DFT results

Task: estimate the r2SCAN result for an H on metal at interstitial H (charge -1) in amorphous Ga2O3 (a-Ga2O3) (remark: such values missed their lab check, which had only other elements; a learned potential made the glass; some sites aren't minima in HSE06; some sites include a lasting rearrangement of the glass; most sites probably have a lower form).
Answer: avg. absolute ²H QCC (C_Q, 33 sites) 0.076 MHz, lower end of the range of ²H C_Q magnitudes at 33 sites 0.042 MHz, unsigned quadrupolar coupling C_Q of the ²H nucleus, greatest value among 33 sites 0.105 MHz, 1σ variation over 33 sites in the unsigned ²H NMR quadrupolar coupling C_Q 0.015 MHz, mean magnitude of the nuclear quadrupole coupling constant C_Q of ²H over the 17 sites bonded to 1 Ga 0.080 MHz and mean magnitude of the nuclear quadrupole coupling constant C_Q of ²H over the 16 sites bonded to 2 Ga 0.072 MHz

Task: estimate the r2SCAN result for an H on metal at an O vacancy holding two H (charge +2) in amorphous In2O3 (a-In2O3) (remark: such values missed their lab check, which had only other elements; a learned potential made the glass).
Answer: avg. absolute ²H QCC (C_Q, 7 sites) 0.042 MHz, lower end of the range of ²H C_Q magnitudes at 7 sites 0.030 MHz, unsigned quadrupolar coupling C_Q of the ²H nucleus, greatest value among 7 sites 0.052 MHz and 1σ variation over 7 sites in the unsigned ²H NMR quadrupolar coupling C_Q 0.009 MHz

Task: estimate the r2SCAN result for an H on metal at an O vacancy holding two H (charge +2) in amorphous In-Ga-Zn oxide (In:Ga:Zn = 2:1:1) (remark: such values missed their lab check, which had only other elements; a learned potential made the glass; some sites include a lasting rearrangement of the glass).
Answer: avg. absolute ²H QCC (C_Q, 8 sites) 0.049 MHz, lower end of the range of ²H C_Q magnitudes at 8 sites 0.027 MHz, unsigned quadrupolar coupling C_Q of the ²H nucleus, greatest value among 8 sites 0.084 MHz and 1σ variation over 8 sites in the unsigned ²H NMR quadrupolar coupling C_Q 0.024 MHz

Q: What does LAK on r2SCAN geometries give for an H on metal at an O vacancy holding two H (charge +2) in amorphous indium gallium zinc oxide with an atomic ratio of In:Ga:Zn = 2:1:2 (remark: such values missed their lab check, which had only other elements; a learned potential made the glass; some sites aren't minima in HSE06; some sites include a lasting rearrangement of the glass)?
A: The avg. absolute ²H QCC (C_Q, 7 sites) is 0.057 MHz, the lower end of the range of ²H C_Q magnitudes at 7 sites is 0.031 MHz, the unsigned quadrupolar coupling C_Q of the ²H nucleus, greatest value among 7 sites is 0.078 MHz and the 1σ variation over 7 sites in the unsigned ²H NMR quadrupolar coupling C_Q is 0.018 MHz.